Calculated properties

According to r²SCAN, neutral antisite lanthanum on the copper sublattice (La_Cu) in ZnCuLa4 (P4/mmm, No. 123) (24-atom simulation cell) has a mean outward shift of the defect site's first shell of neighbours of 0.221 Å and a largest shift of a host atom of 0.416 Å.

At the r2SCAN+D3(BJ) level, the neutral molybdenum vacancy (V_Mo) (site 3 of 3) in Mo3TiS6Se2 (Pm, No. 6) (24-atom simulation cell) (remark: doubtful: the cell, or its vacuum, may be too small for this result) shows a mean outward shift of the defect site's first shell of neighbours of 0.071 Å and a largest shift of a host atom of 0.550 Å.

At the r²SCAN level, the neutral palladium vacancy (V_Pd) in Ag2PdF5 (P-1, No. 2) (32-atom simulation cell) shows a mean outward shift of the defect site's first shell of neighbours of 0.384 Å and a largest shift of a host atom of 0.966 Å.

According to r²SCAN, the neutral cobalt vacancy (V_Co) (site 1 of 2) in Co3IrHf4 (R-3m, No. 166) (32-atom simulation cell) has a mean outward shift of the defect site's first shell of neighbours of -0.049 Å and a largest shift of a host atom of 0.061 Å.

At the r²SCAN level, neutral antisite phosphorus on the arsenic sublattice (P_As) (site 4 of 5) in Al7InPAs7 (Cm, No. 8) (32-atom simulation cell) shows a mean outward shift of the defect site's first shell of neighbours of -0.051 Å and a largest shift of a host atom of 0.064 Å.

According to r²SCAN, a neutral Rh vacancy in Ru3RhAl4 (I4/mmm) (40-atom cell) has a mean outward shift of the defect site's first shell of neighbours of 0.013 Å and a largest shift of a host atom of 0.020 Å.

According to PBEsol, neutral antisite magnesium on the iron sublattice (Mg_Fe) in PtRhFeMg (F-43m, No. 216) (32-atom simulation cell) has a mean outward shift of the defect site's first shell of neighbours of 0.059 Å and a largest shift of a host atom of 0.067 Å.

At the PBEsol level, a neutral In vacancy in CuInCrS4 (Imma) (28-atom cell) shows a mean outward shift of the defect site's first shell of neighbours of -0.065 Å and a largest shift of a host atom of 0.167 Å.

At the HSE06 level, the neutral antimony vacancy (V_Sb) in RbSbO2 (C2/c, No. 15) (32-atom simulation cell) shows a mean outward shift of the defect site's first shell of neighbours of 0.894 Å and a largest shift of a host atom of 2.266 Å.

According to r²SCAN, a neutral P-on-In antisite in Pt4InP (P4/mmm) (24-atom cell) has a mean outward shift of the defect site's first shell of neighbours of -0.165 Å and a largest shift of a host atom of 0.366 Å.

According to r²SCAN, the neutral titanium vacancy (V_Ti) (site 3 of 4) in Ti6NbZrSi8 (P2/m, No. 10) (32-atom simulation cell) has a mean outward shift of the defect site's first shell of neighbours of -0.075 Å and a largest shift of a host atom of 0.243 Å.

At the r²SCAN level, the neutral germanium vacancy (V_Ge) in ordered Ge0.125Si0.875 (I-42m, No. 121) (32-atom simulation cell) shows a mean outward shift of the defect site's first shell of neighbours of -0.014 Å and a largest shift of a host atom of 0.072 Å.

According to r²SCAN, the neutral gallium vacancy (V_Ga) in Ga2Ru2YB (P4/mmm, No. 123) (24-atom simulation cell) has a mean outward shift of the defect site's first shell of neighbours of 0.033 Å and a largest shift of a host atom of 0.076 Å.

At the r²SCAN level, the neutral hydrogen vacancy (V_H) in CdCaPH (P63mc, No. 186) (32-atom simulation cell) shows a mean outward shift of the defect site's first shell of neighbours of -0.176 Å and a largest shift of a host atom of 0.176 Å.

According to r²SCAN, neutral antisite scandium on the bismuth sublattice (Sc_Bi) in Bi3ScBa4O12 (Im-3m, No. 229) (40-atom simulation cell) has a mean outward shift of the defect site's first shell of neighbours of 0.002 Å and a largest shift of a host atom of 0.079 Å.

According to r²SCAN, the neutral palladium vacancy (V_Pd) (site 2 of 4) in Pd9ZrCa2 (P4/mmm, No. 123) (24-atom simulation cell) has a mean outward shift of the defect site's first shell of neighbours of -0.023 Å and a largest shift of a host atom of 0.165 Å.